{"formula": "Ga2AlAsSb2", "sg": "P3m1", "case": "substitutional Te impurity at the Sb site (next to 3 Al and 1 Ga), 1/8 substitution", "xc": "r2SCAN", "remark": "doubtful: it includes the strain energy of another functional's geometry", "substitutional energy [eV]": 0.16}
{"formula": "4H-ZnS", "sg": "P63mc", "case": "Ga substituting for Zn (site 1 of 2), 1 in 16", "xc": "PBEsol", "substitutional energy [eV]": 1.61}
{"formula": "wurtzite BAs", "sg": "P63mc", "case": "substitutional Se impurity at the As site, -2% (0001) epitaxial strain, dopant fraction 1/18", "xc": "PBE", "substitutional energy [eV]": 1.98}
{"formula": "In2AsSb", "sg": "P-4m2", "case": "Te substituting for As, 1 in 8", "xc": "r2SCAN", "substitutional energy [eV]": 0.29}
{"formula": "hafnium tantalum carbide (HfTa2C3)", "sg": "P-3m1", "case": "substitutional N impurity at the C site (next to 3 Hf and 3 Ta), 1/12 substitution", "xc": "SevenNet-l3i5 (machine-learned potential)", "substitutional energy [eV]": -1.20}
{"formula": "gallium aluminum arsenide (Ga4Al3As7)", "sg": "Cm", "case": "substitutional Be impurity at the Al site (site 2 of 3), 1/6 substitution", "xc": "PBEsol", "remark": "doubtful: it includes the strain energy of another functional's geometry", "substitutional energy [eV]": 1.05}
{"formula": "SiC", "sg": "Cmc21", "case": "P substituting for C (site 1 of 2), under +2% of biaxial strain in the (11-20) plane, 1 in 16", "xc": "PBE+D3", "remark": "doubtful: it includes the strain energy of another functional's geometry", "substitutional energy [eV]": 2.32}
{"formula": "tantalum niobium carbide (Ta2Nb4C3)", "sg": "Cm", "case": "substitutional Hf impurity at the Ta site (site 2 of 2), 1/6 substitution", "xc": "r2SCAN+SOC", "remark": "doubtful: it includes the strain energy of another functional's geometry", "substitutional energy [eV]": 0.02}